With LDA, we obtain for a rutile cell of 24 TiO2 formula units with 2 Ti replaced with Ga and 1 O atom removed (lowest arrangement found, stress-free, space group Amm2, the ideal rutile cell's axes a ≤ b, single domain at 0 K and fixed strain) (remark: the same calculation in r2SCAN+rVV10 missed its lab check; functionals disagree over twofold along one direction; the cell is polar, so this may be a frozen ferroelectric's response; undoped rutile TiO2 comes out much too soft) a smallest principal value of the zero-frequency dielectric tensor of 113, an intermediate principal static relative permittivity of 147 and a largest principal static dielectric constant of 306.

Calculations on reacted SiF4 (split into F3Si (on O) and F (on Mo)) on Mo(110) with one threefold-site O atom per two top-layer Mo atoms (2×1 periodicity) (coverage 0.89 per nm²) with r2SCAN on r2SCAN+rVV10 geometries (remark: other products may be lower) yield a work function Φ of the adsorbate/substrate system of 5.27 eV.

Calculations on dissociative ionization of gaseous Co(CO)(NO)(PH3) by electron impact to give Co(CO)(PH3) + NO⁺ + 2 e⁻ with r2SCAN-D4//ωB97X-D3(BJ) (remark: not checked against measurements; the double hybrid and the other functionals disagree) yield a reaction threshold energy from thermochemistry at 0 K of 12.10 eV.

With r2SCAN on rescaled RPBE geometries, we obtain for interstitial N in Co (Fm-3m) (ferromagnetic, under 1 bar of N2, if no compound forms) (remark: the same calculation in RPBE missed its lab check on heats of solution; this functional tends to overestimate metals' moments) a log10 of the equilibrium concentration of dissolved N in atoms per host atom at 100 °C of -19.6, a log10 of the equilibrium concentration of dissolved N in atoms per host atom at 400 °C of -12.9 and a log10 of the equilibrium concentration of dissolved N in atoms per host atom at 800 °C of -9.7.

Calculations on the reaction Hf(MeCp)2Me(OMe) → C14H19HfO* + H* (by C-H scission; Hf(MeCp)2Me(OMe) = methoxo(methyl)bis(methylcyclopentadienyl)hafnium) at a full inhibitor layer of acetylacetone (enol) (bound by Hacac → C5H7O2* + ½ H2; 2.5 per nm²), less one molecule per cell, on clean (0001) surface of ruthenium (1.57 nm² cell) with r2SCAN+rVV10 yield a q_Bader of the reacting Ru atom at the transition state of 0.09 e, a q_Bader of the reacting C atom at the transition state of -0.25 e and a q_Bader of the reacting H atom at the transition state of -0.02 e.

With r2SCAN+rVV10, we obtain for pyridine adsorbed on bare Ir(111) (coverage 0.98 per nm², intact) a net Bader charge of the adsorbate of -0.29 e and a change in surface work function due to the adsorbate of -1.01 eV.

Calculations on the asymmetric 48.2° grain boundary (5 -7 1)/(-1 -1 1) (Σ15) in fcc Cu with r²SCAN (remark: not checked against measurements) yield a γ_GB of 0.86 J m-2.

With ωB97M-V//ωB97X-D3(BJ), we obtain for the gas-phase dissociative ionization e⁻ + SiBr(OMe)3 → SiBr(OMe)2⁺ + OCH3 + 2 e⁻ (remark: not checked against measurements) a reaction threshold energy from thermochemistry at 0 K of 11.73 eV.

Calculations on an In atom (neighbours O at 2.09, 2.10, 2.15, 2.18 and 2.22 Å; nearest metal Zn at 3.21 Å; 3.49 Å from the defect) at an O vacancy holding one H (charge 0; as H on metal; the missing O was bonded to 2 In and 1 Zn; nearest metals In at 1.8 Å, In at 1.9 Å, Zn at 2.2 Å, Zn at 2.5 Å and In at 3.5 Å) in low-density amorphous InGaZnO4 (5.24 g/cm³) with HSE06 on r2SCAN geometries (remark: not checked against measurements; a learned potential made the glass; this method's Ga and In couplings were 30 to 70% too small in two measured radicals; the isotropic part lacks core polarization; this form is never the stable one in HSE06) yield a ¹¹⁵In isotropic hyperfine coupling constant of 53.3 MHz, a principal value of A(¹¹⁵In) with the smallest magnitude of 52.4 MHz, a middle eigenvalue of the In-115 hyperfine matrix (ordered by magnitude) of 53.0 MHz and a largest-magnitude principal value of the ¹¹⁵In hyperfine tensor of 54.6 MHz.

Calculations on F on O's site next to a vacancy of O in monoclinic HfO2 (P21/c) (charge 0, spin 1/2, on the O site with 4 Hf at a mean 2.20 Å and the O site with 3 Hf at a mean 2.08 Å, about C1 symmetry, nucleus: O with 4 Hf at 2.11 to 2.25 Å, 3.92 Å from the atom with the most spin) with PBEsol on HSE06 geometries yield an isotropic hyperfine interaction with the oxygen-17 nucleus of -3.67 MHz, a ¹⁷O dipolar hyperfine coupling T (A∥ = a_iso + 2T) of -3.36 MHz, a ¹⁷O quadrupolar coupling constant C_Q of -1.35 MHz and a Voronoi atomic spin population ρ of 0.048 electrons.

With HSE06-D3(BJ)//r2SCAN+rVV10, we obtain for the etch step (*Si)2(*SiF)SiF + HF(g) → (*Si)2SiF2 + *SiHF (HF breaking the Si-Si dimer bond; biaxially strained by +2%) on Si(100)(2×1) with two F atoms per dimer (one on each Si) (1.23 nm² cell) (remark: its k-points omit Γ, so the gap may be too wide) a calculated thin-slab energy gap before the reaction step, taking surface states into account of 1.84 eV, an energy of the highest occupied state of the initial slab, referenced to vacuum of -7.25 eV, an E_LUMO − E_vac of the slab before reaction of -5.41 eV, a calculated transition-state bandgap of the thin slab with surface states of 1.85 eV and a calculated gap between the highest occupied and lowest unoccupied levels of the thin slab with adsorbed products, including surface states of 1.90 eV.

With r²SCAN, we obtain for an O atom (bonded to 1 In, 1 Ga and 2 Zn; 3.98 Å from the defect) at interstitial H (charge -1; as a hydroxyl; nearest metals Zn at 2.4 Å, Zn at 2.5 Å, Zn at 2.6 Å, In at 2.8 Å and Zn at 3.1 Å) in amorphous In-Ga-Zn-O (In:Ga:Zn = 1:1:2) (remark: such values missed their lab check; a learned potential made the glass; it may ionize in a larger cell; metals trap two of the electrons, and in HSE06 such forms are almost never as stable as charge +1) a NQCC C_Q for ¹⁷O of 1.48 MHz and an EFG tensor asymmetry of 0.19.

Calculations on an O atom (bonded to 4 Hf at 2.15 to 2.32 Å; 5.4 Å into the monoclinic HfO2 from the interface) in a stack of (001)-oriented monoclinic HfO2 on amorphous SiO2 with HSE06 (remark: one small model of the interface) yield a ground-state IAO charge of O of -0.81 e.

With HSE06, we obtain for an O vacancy decorated with 2 F near the interface of amorphous SiO2 on amorphous InGaZnO4 (model no. 2) (5.7 Å into the amorphous SiO2 from interface 2) (remark: one site in one model; not checked against measurements) a passivation energy with respect to molecular F2 for E_F at midgap of amorphous InGaZnO4 (exothermic < 0) of -7.60 eV and a passivation energy, 2 HF in and H2 out, exothermic < 0, Fermi level at amorphous InGaZnO4 mid-gap of -1.79 eV.

With PBE0-D3(BJ)//ωB97X-D3(BJ), we obtain for gaseous SiMe2 (name: dimethylsilicon) (remark: this method's mean absolute error is over its lab check's limit) an AEA of 0.55 eV.

Calculations on interstitial boron in 4H-SiC (P63mc) with DD-RSH-CAM (remark: a lower state may be missing; this method missed its lab check) yield a transition level ε(3+/2+) measured from the VBM of 1.15 eV, a transition level ε(3+/2+) measured down from the CBM of 2.19 eV, a transition level ε(2+/1+) measured from the VBM of 1.56 eV, a transition level ε(2+/1+) measured down from the CBM of 1.77 eV, a transition level ε(1+/1−) measured from the VBM of 2.76 eV and a transition level ε(1+/1−) measured down from the CBM of 0.58 eV.

Calculations on Si-terminated C54-TiSi2(111) with an adlayer of NO (1.36 nm² cell) with optB88-vdW//rev-vdW-DF2 (remark: not checked against measurements; the surface itself rearranges; at best metastable in rev-vdW-DF2; lies above a mixture of thinner and denser layers in rev-vdW-DF2) yield an average E_ads at 7.3 adsorbates/nm², negative for exothermic adsorption of -2.26 eV.

With r2SCAN+rVV10, we obtain for an adatom of In on free-standing monolayer 1T-SnS2 (remark: a shallow level, mostly set by the cell's size; depends on the cell's size; such values missed their lab check) a transition level ε(1+/0) measured from the VBM of 1.53 eV, a transition level ε(1+/0) measured down from the CBM of 0.42 eV and a position of the +1/0 defect transition level relative to E_vac of -5.58 eV.

With transition-state theory on optB88-vdW//r2SCAN+rVV10, we obtain for the reaction SiMe2(nBu)(NMe2) → C8H20NSi* + H* (by C-H scission, on the surface's metal atoms; SiMe2(nBu)(NMe2) = butyl(dimethylamino)dimethylsilane) on bare TiN(100) surface (1.16 nm² cell, gas at 10 Pa) (remark: r2SCAN+rVV10 missed its lab check on sticking probabilities; assumes that the H is carried off; crowded by its periodic images) a common logarithm of the net per-site reaction rate in s⁻¹ at 150 °C, competition from other reactions ignored of -4.4, a common logarithm of the net per-site reaction rate in s⁻¹ at 250 °C, competition from other reactions ignored of -3.6, a common logarithm of the net per-site reaction rate in s⁻¹ at 350 °C, competition from other reactions ignored of -3.7 and a common logarithm of the net per-site reaction rate in s⁻¹ at 450 °C, competition from other reactions ignored of -3.7.

Calculations on an O2 molecule at an interstitial site in amorphous InGaZnO with an In:Ga:Zn ratio of 1:2:1 (at a site beside a void where it rests at charge 0 as a triplet O2 molecule, with O bonded to no metal, and O bonded to no metal) with HISS (remark: a learned potential made the glass; not checked against measurements, and a related check on crystals missed; one site in one model) yield an effective correlation energy U of 0.22 eV.

Calculations on a vacancy of Al in θ-Al2O3 (C2/m) (charge -2, spin 1/2, on the Al site with 4 O at a mean 1.77 Å, about Cs symmetry, nucleus: Al with 6 O at 1.84 to 1.96 Å, part of the defect, 3.55 Å from the atom with the most spin) with HSE06 (remark: the isotropic part lacks core polarization) yield an aluminum-27 A-tensor principal value closest to zero of 0.52 MHz, a principal ²⁷Al hyperfine coupling of second-largest magnitude of -0.79 MHz and an aluminum-27 A-tensor principal value with the largest magnitude of -0.81 MHz.

Calculations on the gas-phase dissociative electron attachment e⁻ + RuO2Cl2 → RuO2Cl + Cl⁻ with ωB97M-V//ωB97X-D3(BJ) (remark: not checked against measurements) yield a reaction threshold energy from thermochemistry at 0 K of -1.33 eV.

Calculations on an isolated Al⁰–Sb⁰ atom pair (lowest electronic state found, relative to the separate atoms) with scalar-relativistic MP2 (remark: not checked against measurements; the basis may hold a barely bound electron too tightly) yield a potential energy of interaction with the atoms 0.4 Å apart of 2353.0 eV.

Calculations on a vacancy of Li at the 180° domain wall on (11-20) in R3c LiNbO3 (the Y wall, charge -1, defect at (0.25, 0.25, 0.25) of the non-polar parent's rhombohedral cell, one defect per 82 Å² of wall) with HSE06 on r2SCAN+rVV10 geometries (remark: not checked against measurements; uncorrected for its images' field, which can attract the wall) yield a binding energy between defect and domain wall, E_b > 0 for attraction of 0.096 eV and an absolute difference in defect energy between the two domains of 0.003 eV.